compound & space group & theory & V/N [Å3/atom] \\
\hline
orthorhombic In2Mn3Si & Cmmm & DFT-r2SCAN & 16.0 \\
tetragonal ZnCuLaGe2 & I-4m2 & optB88-vdW & 19.2 \\